First-principles data

crystal, space group, method, "resistivity times mean free path, ρλ (along c) [10⁻¹⁶ Ω m²]"
tetragonal BaMg₂Zn₂, I4/mmm, PBEsol, 15.27
trigonal Co₂Si₃, P3̄m1, r2SCAN, 21.22